[r²SCAN+rVV10, for the best-conducting or the mean polarisation] CrB-type ZrAl (Cmcm, no. 63) (remark: above a zero of ε1 at 2.81 eV that is too damped to count): lowest plasmon energy for the electric field along the most conductive direction or averaged over directions = 16.29 eV
[r²SCAN, for the best-conducting or the mean polarisation] A15 trimolybdenum silicide (remark: above a zero of ε1 at 1.37 eV that is too damped to count): lowest plasmon energy for the electric field along the most conductive direction or averaged over directions = 22.08 eV
[r²SCAN, for the best-conducting or the mean polarisation] Ti₅CN₄ (R3̄m, no. 166) (remark: above a zero of ε1 at 2.24 eV that is too damped to count): lowest plasmon energy for the electric field along the most conductive direction or averaged over directions = 12.61 eV
[r²SCAN, for the best-conducting or the mean polarisation] intermetallic MnFeCo₆ (Amm2, no. 38) (remark: above a zero of ε1 at 7.46 eV that is too damped to count): lowest plasmon energy for the electric field along the most conductive direction or averaged over directions = 15.51 eV
[r²SCAN, for the best-conducting or the mean polarisation] Hf4ZrC4 (I4/m) (remark: above a zero of ε1 at 0.94 eV that is too damped to count): lowest plasmon energy for the electric field along the most conductive direction or averaged over directions = 20.24 eV
[r²SCAN, for the best-conducting or the mean polarisation] Zr2Zn (I4/mmm) (remark: above a zero of ε1 at 0.68 eV that is too damped to count): lowest plasmon energy for the electric field along the most conductive direction or averaged over directions = 15.83 eV
[r²SCAN, for the best-conducting or the mean polarisation] intermetallic Ca₉Mg₄Ni (P6₃/mmc, no. 194): lowest plasmon energy for the electric field along the most conductive direction or averaged over directions = 9.33 eV
[r²SCAN, for the best-conducting or the mean polarisation] Ho2Ni2Al (Immm): lowest plasmon energy for the electric field along the most conductive direction or averaged over directions = 14.62 eV